Within MACE-MPA-0+D3(BJ) (machine-learned potential), Sc2InAlO6 [R3] is found to have a volume per atom of 11.1 Å3/atom.
As₂PbSn [R3m] was studied in PBE+D3(BJ), where its volume per atom equals 33.6 Å3/atom.